Simulation summary

- triclinic Rb3K11(Se3)(PO4)4 (No. 1), temperature: 300, doping: 20: a constant relaxation time in r2SCAN constant-relaxation-time thermoelectric power for 10²⁰ electrons/cm³ at 300 K -207 μV/K, p-type Seebeck coefficient S (CRTA, p = 10²⁰ cm⁻³, T = 300 K) 273 μV/K